First-principles data

We ran r²SCAN on HSE06 geometries on an interstitial H atom neighboring a Zr dopant on an Al site (H_i–Zr_Al) in alpha-aluminium oxide (No. 167) (charge -1, spin 1/2, about C1 symmetry, nucleus: Zr with 1 H at 1.77 Å and 6 O at 2.07 to 2.22 Å, part of the defect and with the most spin) and found that its Voronoi spin population of the atom is 0.649 electrons. We ran ωB97X-D3(BJ) on the reaction of SnCl2 with PH3 to form Sn(PH2)Cl and HCl in the gas phase and found that its internuclear separation of the reacting Sn–Cl bond in the first reactant is 2.35 angstrom, its Sn-Cl Mayer BO (reacting bond, reactant 1) is 1.01, its Hirshfeld charge of Sn in the first reactant is 0.49 e, its length of the reacting H–P bond in the second reactant is 1.42 angstrom and its MBO of the reacting H–P bond in reactant 2 is 0.98. We ran HSE on polar orthorhombic (Pca21) HfO2 with La on 12.5% of the cation sites, Si on 6.25% of the cation sites and compensating vacancies on 3.12% of the O sites (stress-free, one quasi-random Hf26La4Si2O62 cell) (remark: not checked against measurements) and found that its lattice parameter a is 5.279 angstrom, its lattice parameter b is 5.118 angstrom and its c-axis lattice parameter is 5.143 angstrom. When the reaction As-Se + HCl → As-Cl + H-Se of one molecule with one As-Se bond in amorphous As2Se3 (at one 2.41 Å bond picked as typical, with the attacked As bonded to 3 Se, and the leaving Se to 2 As at an angle of 93° to the bond) is calculated with rev-vdW-DF2 on r²SCAN+rVV10 geometries (remark: the same calculation in r2SCAN+rVV10 missed its lab check on reaction energies; a learned potential made the glass), the reaction energy ΔE referenced to the isolated molecule and the bare glass, negative if favorable is 0.36 eV. We ran r²SCAN+rVV10 on monoclinic P21/c Hf0.5Zr0.5O2 (001) sandwiched between O-terminated RuO2(100) electrodes under short-circuit conditions (8 cation planes thick, ordered alloy, clamped to the polar phase's lattice, twofold axis a along the polar phase's long axis, rutile RuO2 strained to fit the film, abrupt single-domain model, at the wider of its two interfaces) (remark: not checked against measurements; the film reconstructed here) and found that its O(film)–Ru(electrode) contacts per unit interface area is 6.3 per nm², its minimum distance between O in the film and Ru in the electrode is 1.89 angstrom, its average O(film)–Ru(electrode) contact distance is 1.99 angstrom, its Zr(film)–O(electrode) contacts per unit interface area is 5.0 per nm², its minimum distance between Zr in the film and O in the electrode is 2.09 angstrom and its average Zr(film)–O(electrode) contact distance is 2.37 angstrom. We ran r²SCAN+rVV10 on the reaction NH2* + H2O2 → OOH* + NH3 (surface group's replacement) on β-Si3N4(0001) surface with 6.0 NH2/nm² and 6.0 NH/nm² (simulation box cross-sectional area: 1.50 nm2) (remark: the saddle covers only part of the step) and found that its zero-point correction to the barrier height measured from the adsorbed reactants is 0.00 eV and its ΔZPE‡ relative to the separated reactants is 0.08 eV. When C on S's site next to Cl on S's site in 2H-MoS2 (P63/mmc) (2H polytype, at the measured lattice, charge +1, C3v symmetry, local vibrational mode: the 2nd highest of 2, 2-fold degenerate) is calculated with HSE, the harmonic frequency ω is 621 1/cm. When a S substitutional neighboring a C substitutional (S_Ge–C_Ge) in germanium (at the measured lattice, charge +1, C3v symmetry, local vibrational mode: the 2nd highest of 2) is calculated with r²SCAN, the harmonic frequency ω is 327 1/cm, the harmonic frequency calculated in the 64-atom host supercell with one k-point is 327 1/cm and the harmonic vibrational wavenumber after ¹²C → ¹³C isotopic substitution of the defect's C is 317 1/cm. We ran LAK on r²SCAN geometries on an In atom (bonded to 5 O; to 6 O without the defect; 3.92 Å from the defect) at an O vacancy holding one H (charge -1; as H on metal; the missing O was bonded to 2 In and 2 Ga; nearest metals Ga at 1.8 Å, In at 2.3 Å, In at 2.6 Å, Ga at 3.4 Å and Ga at 3.5 Å) in non-crystalline In-Ga oxide of metal composition In:Ga = 3:1 (remark: such values missed their lab check, which had only other elements; a learned potential made the glass; the structure isn't a minimum in HSE06; it may ionize in a larger cell; metals trap two of the electrons, and in HSE06 such forms are almost never as stable as charge +1; includes a lasting rearrangement of the glass) and found that its ¹¹⁵In C_Q is 285 MHz. We ran r²SCAN+rVV10//rev-vdW-DF2 on the splitting of surface-bound SiH2I2 into surface-bound SiH2I and I on the Co/Si-terminated (100) face of CoSi already carrying 3.4 CH2CHCH2 adsorbates per square nanometer (slab area 1.17 × 10⁻¹⁴ cm² per cell) (remark: the same calculation in rev-vdW-DF2 missed its lab check on clean surfaces' barriers; the layer rearranges into a higher form than its reference, and a lower one may exist; the barrier may be too high, as the path starts above the reactants' lowest state; the slab's lower magnetic state isn't used) and found that its E_a,rev (from separately adsorbed products) is 1.74 eV. When dissolved Sb in WSi2 (I4/mmm) (rich limits set by the pure elements or spontaneous vacancies, ignoring other compounds) is calculated with optB86b-vdW on r²SCAN geometries (remark: the same calculation in r2SCAN missed its lab check; may not be converged with the cell's size; this route is in doubt), the activation energy for Si-vacancy-mediated diffusion at equilibrium under W-rich conditions, referenced to the most stable site is 1.45 eV and the activation energy for Si-vacancy-mediated diffusion at equilibrium under Si-rich conditions, referenced to the most stable site is 1.91 eV. When SiF3N(CH3)2 surface species on a Mo5Si3(110) slab with silicon termination is calculated with rev-vdW-DF2, the ΔE_ZPE,ads is 0.01 eV, the Bader net charge Q_ads is -0.07 e, the Δφ on adsorption at 1.01 nm² per adsorbate is -0.04 eV and the harmonic ν_max of the adsorbate is 3019 1/cm. When Cu3Sn (Pmmn) (D0a structure, axes b < c < a, in shear on (010) along [100], other stresses relaxed) is calculated with r²SCAN, the linear-elastic shear modulus is 62 GPa. When a B dopant on an O site (B_O) in wurtzite beryllia (defect charge -3, conc. 1E20 cm-3, w/o free-carrier scattering, directional avg.) is calculated with r²SCAN + T-matrix and Boltzmann transport (remark: this method missed its lab check on dopants that give free carriers; the defect's scattering is probably a little low), the phononic thermal conductivity k_ph at 200 K is 210 W/m·K, the phononic thermal conductivity k_ph at 400 K is 108 W/m·K and the phononic thermal conductivity k_ph at 600 K is 79.5 W/m·K. When a freestanding (001)-oriented HfO2 thin film 6 cation layers thick, cut from the ferroelectric orthorhombic Pca2_1 phase (Ps ∥ c, 1×2, 2 OH⁻ added on the face the polarization points toward and 2 H⁺ on the opposite face, 1 Nb for Hf with 1 N for O per 52 Å² cell, dopants in the first cation layer at the face the polarization points away from) is calculated with PBEsol on r²SCAN+rVV10 geometries (remark: not checked against measurements), the solution energy of niobium for host + monoclinic NbON → Nb-doped host + monoclinic HfO2 is -0.684 eV per Nb. When one Se atom on free-standing monolayer 1H-WS2 with one S vacancy in the upper face is calculated with HSE06-D3(BJ) on r²SCAN+rVV10 geometries (remark: r2SCAN+rVV10 missed the one such barrier measured; bonds of the sheet break open; the guest pulls one of the sheet's atoms from its place; partly strain, at r2SCAN+rVV10's lattice constant), the energy relative to an adatom on the pristine sheet, at the transition state for passing through is 4.23 eV. When polar orthorhombic (Pca21) Hf0.75Zr0.25O2 with Ca on 6.25% of the cation sites and compensating vacancies on 3.12% of the O sites (zero stress, single Hf23Zr7Ca2O62 SQS, single domain, axis 1 ∥ long axis, axis 3 ∥ P (fluorite reference)) is calculated with LDA (remark: not checked against measurements), the piezoelectric charge coefficient (d33) is -2.5 pm/V, the piezoelectric charge coefficient (d31) is 0.4 pm/V, the piezoelectric charge coefficient (d32) is -3.0 pm/V, the piezoelectric charge coefficient (d15) is -0.8 pm/V, the piezoelectric charge coefficient (d24) is 7.5 pm/V and the d33,f with in-plane substrate clamping, along c is -3.41 pm/V. We ran r²SCAN on Pd at an Ti site in a-Ti42Si8N50 (unweighted average over sites) (remark: a learned potential made the glass) and found that its atoms-in-molecules (AIM) charge on Pd is -0.10 e, its Bader atomic volume of Pd is 18.1 Å^3, its μ(Pd) is 0 μ_B and its nearest-neighbour distance from Pd is 2.14 angstrom. We ran ωB97X-D3(BJ) on the reactant complex for gas-phase abstraction from Ti(CH3)Cl3 by CH3 to give Ti(CH2)Cl3 and CH4 (doublet state) and found that its molar entropy at 298 K and 1 bar referenced to the isolated reactants is -94.4 J/(mol K), its net charge of the first reactant fragment from Hirshfeld population analysis is -0.02 e and its sum of atomic spin populations over the first reactant is 0.06. We ran GGA-PBEsol on a perovskite (SrZrO3)_8 cell with Bi occupying 1 and Na occupying 1 of the Sr positions (space group P1, fully optimized lattice, most stable atomic arrangement found) (remark: not checked against measurements; functionals give different space groups) and found that its lowest Γ-point optical phonon frequency (40-atom cell, no LO-TO splitting) is 42 1/cm and its highest Γ-point optical phonon frequency (40-atom cell, without LO-TO splitting) is 776 1/cm. We ran HSE on a Sc dopant on a Si site neighboring a Be dopant on a Si site (Sc_Si–Be_Si) in 4H-carborundum (No. 186) (4H polytype, charge 0, spin 1/2, on the quasi-cubic site of Si and the quasi-cubic site of Si, about C1 symmetry, nucleus: Be with 4 C at 1.76 to 1.91 Å, part of the defect, 1.91 Å from the atom with the most spin) (remark: the sign means little, as η is near 1) and found that its e²qQ/h (⁹Be) is 1.50 MHz and its η_Q is 0.97. When a Li dopant on a Ga site neighboring an In dopant on a Ga site (Li_Ga–In_Ga) in gallium(III) nitride (charge -2, Cs symmetry, local vibrational mode: the 2nd highest of 9, mostly of atoms other than the defect's Li) is calculated with r²SCAN (remark: may lie within the host's longitudinal optical band), the harmonic frequency ω is 759 1/cm. When In on Si's site next to interstitial Cr in diamond cubic Si (Fd-3m) (in its lowest form at each charge) is calculated with r²SCAN, the minimum principal component of the elastic dipole tensor, charge state +1, Fermi level at the valence band maximum (positive for expansion) is 6.7 eV, the median eigenvalue of P_ij for q = +1 and E_F = E_v (positive = lattice expansion) is 10.2 eV and the highest elastic dipole principal value for the defect with charge +1, Fermi level at the top of the valence band (expansion positive) is 15.0 eV. We ran HSE on an added O atom (bonded to 1 Si at 1.61 Å and 1 Al at 1.75 Å with an angle of 133°; 0.4 Å into the amorphous SiO2 from the interface) at interstitial O (charge 0; 0.4 Å into the amorphous SiO2 from the interface) in a stack of a-Al2O3/a-SiO2 stack (remark: one small model of the interface; includes a wider rearrangement of the stack; atoms move off their sites; a lower structure may be missing) and found that its ground-state O partial charge from intrinsic atomic orbitals is -0.93 e.